DFT results

formula	space group	case	theory	result
Cu₆SeS₂	Fd3̄m	-	HSE06 hybrid DFT	computed band gap 0.31 eV
Pt₂AuAl	I4/mcm	-	r2SCAN meta-GGA	net magnetic moment μ 0.00 μB/atom
AlGe₂As	P222₁	-	r2SCAN+rVV10	shear modulus G 45 GPa; elastic modulus 112 GPa
IrB	P-6m2	(10-10) surface	r2SCAN meta-GGA	surface energy 1.99 J m-2
ordered Hf₀.₅Zr₀.₅O₂	P4̄m2	-	r2SCAN meta-GGA	EST(h⁺) 0.70 eV; depth of the hole polaron level 2.46 eV
MgP₂	P4₁2₁2	-	r2SCAN meta-GGA	computed band gap 1.66 eV
Al₂GeSe₄	R3̄m	-	HSE06+D3	net magnetic moment μ 0.00 μB/atom
CaSnN2	R-3m	-	r2SCAN meta-GGA	volume per atom 13.1 A^3/atom